Computed values

H abstraction from adsorbed BHOC(CF3)(CHC(CF3)(O)), giving BOC(CF3)(CHC(CF3)(O))* + H*, on Ir(211) by rev-vdW-DF2 -> d_TS(B-H), breaking bond 1.26 Å, magnitude of the imaginary frequency at the transition state in the rigid-slab approximation 485 cm⁻¹, q_ads(TS), net Bader charge -0.16 e, zero-point energy contribution to the forward activation barrier -0.07 eV
BH3* dissociation to BH2* + H* at the (10-11) surface of ruthenium by rev-vdW-DF2 -> d_TS(B-H), breaking bond 1.65 Å, magnitude of the imaginary frequency at the transition state in the rigid-slab approximation 423 cm⁻¹, q_ads(TS), net Bader charge -0.31 e, zero-point energy contribution to the forward activation barrier -0.12 eV
BHCl* dissociation to BCl* + H* at the (110) surface of molybdenum by rev-vdW-DF2 -> d_TS(B-H), breaking bond 1.70 Å, magnitude of the imaginary frequency at the transition state in the rigid-slab approximation 600 cm⁻¹, q_ads(TS), net Bader charge -0.81 e, zero-point energy contribution to the forward activation barrier -0.08 eV